Computed values

## tetragonal Li2ZrSiO5 [P4/nmm]
rigid-ion Morse (force field) results
bulk modulus: 176 GPa